Computed values

HISS run on H interstitial near the interface of a-SiO2 and the (010) face of β-phase Ga2O3, on the a-SiO2 side, 3.4 Å from interface 1, bonds: 1 O at charge +1, 1 Si at charge -1 (remark: one site in one model; its depth differs with its charge; the same calculation in HSE06 missed its lab check) finished: transition level above valence band of β-Ga2O3 (+1/-1) = 5.02 eV
r²SCAN run on O vacancy with 2 N in place of 2 O beside it near the interface of amorphous Al2O3 on β-Ga2O3(-201), depth in a-Al2O3 = 1.1 Å, relative to interface 1 (remark: one site in one model; one charge is only metastable; the defect moves or rebonds away from this site; includes a wider rearrangement of the stack; the same calculation in HSE06 missed its lab check) finished: transition level above valence band of β-Ga2O3 (0/-1) = 4.89 eV, transition level above valence band of β-Ga2O3 (0/-2) = 4.38 eV